Mg2InSbN4 (Pmn21) was studied in DFT-r2SCAN, where its mean electron mass equals 0.18 electron masses. Within DFT-r2SCAN, InNb₄S₈ (#216) is found to have a states at the Fermi level per eV per atom of its element (In 5s) of 0.007, a states at the Fermi level per eV per atom of its element (In 5p) of 0.10, a states at the Fermi level per eV per atom of its element (Nb 4d) of 1.44 and a states at the Fermi level per eV per atom of its element (S 3p) of 0.10. Na₂Cu₂Se₃ (#12) was studied in DFT-r2SCAN, where its nearest neighbours (Cu–Se) equals 2.42 Å and its nearest neighbours (Na–Se) equals 2.88 Å. K₃ICl₂ (#164) was studied in r2SCAN+rVV10, where its electron mass (in the ab plane) equals 0.45 m_e and its electron mass (along c) equals 0.39 m_e.